CdTi₂Mo [P4/mmm] by HSE06 hybrid DFT (remark: doubtful: it includes the strain energy of another functional's geometry) → E_f -0.11 eV per atom
Rb₂TlI₃ [Immm] by DFT (PBEsol) → E_f -1.34 eV per atom
K₂Ca₂BiAs [P4mm] by DFT-LDA (remark: doubtful: it includes the strain energy of another functional's geometry) → E_f -0.81 eV per atom
MgZnIn₂F₆ [Fm3̄m] by HSE06 hybrid DFT → E_f -2.47 eV per atom
BiGaO₃ [Pmc2₁] by SevenNet-l3i5+D3(BJ) (machine-learned potential) → E_f -1.60 eV per atom
TiAs2 [P6422] by HSE06 hybrid DFT → E_f -0.52 eV per atom
Cu₂Sc₂STe₃ [C2] by MACE-MPA-0 (machine-learned potential) → E_f -0.86 eV per atom
Mg₂Y₂LuIn [P3̄m1] by MS-PBEl → E_f -0.29 eV per atom
HfMo₅ [P4/mmm] by HSE06 hybrid DFT → E_f -0.03 eV per atom
Cs₄Br₂IClF₄ [Amm2] by PET-MAD-S 1.6 (machine-learned potential) → E_f -2.05 eV per atom
BaTl₂As₂ [R3̄m] by MS0 (remark: doubtful: it includes the strain energy of another functional's geometry) → E_f -0.51 eV per atom
CdCuGe2P4 [I-4] by r2SCAN meta-GGA → E_f -0.10 eV per atom
ZrAu₅Sb [P4/mmm] by AM05 → E_f -0.20 eV per atom
Ag₃AsSe₄ [P4̄3m] by HSE06 hybrid DFT (remark: doubtful: it includes the strain energy of another functional's geometry) → E_f -0.11 eV per atom
Hf₃IrAl₃Si₂ [P6̄2m] by SCAN+rVV10 → E_f -0.79 eV per atom
ordered Ta₀.₅Nb₀.₅W [C2/m] by r²SCAN+rVV10+SOC → E_f -0.04 eV per atom
Ga₃AsP₂ [Cmc2₁] by PET-OMat-S (machine-learned potential) → E_f -0.38 eV per atom
TiPtAl₂ [P4/mmm] by DFT (PBEsol) → E_f -0.71 eV per atom
Ca₂SiAl [Cmcm] by PET-OMAD-S (machine-learned potential) → E_f -0.39 eV per atom
Zr₂CuAs₄ [P4̄m2] by HSE06 hybrid DFT (remark: doubtful: it includes the strain energy of another functional's geometry) → E_f -0.83 eV per atom
CdZn₂STe₂ [C222] by PET-OMAD-S (machine-learned potential) → E_f -0.34 eV per atom
WTiGe₂ [P6̄m2] by RPA@r²SCAN → E_f -0.11 eV per atom
OsGaIn [I4mm] by r2SCAN meta-GGA → E_f 0.09 eV per atom
RbKAuAs [Ama2] by optB88-vdW → E_f -0.58 eV per atom